HfMnB in P-62m; optB88-vdW; atomic volume: 12.3 A^3/atom
Ta2Nb2CN3 in P4/mmm, at 2 GPa; DFT-r2SCAN; atomic volume: 10.8 A^3/atom